r²SCAN+rVV10 gives an Ir adatom on Ag(110) (remark: the adatom is metastable, as it's lower once it enters or rearranges the surface; functionals disagree on its spin) a minimum adatom–Ag distance in the ground-state adsorption geometry of 2.61 Å, an adatom z coordinate at its ground-state site, with the clean surface's topmost atom at z = 0 of 1.08 Å, a QTAIM (Bader) charge at the minimum-energy site of -0.38 e and an absolute value of the Hirshfeld-projected spin moment on the adatom, most stable site of 1.05 Bohr magnetons.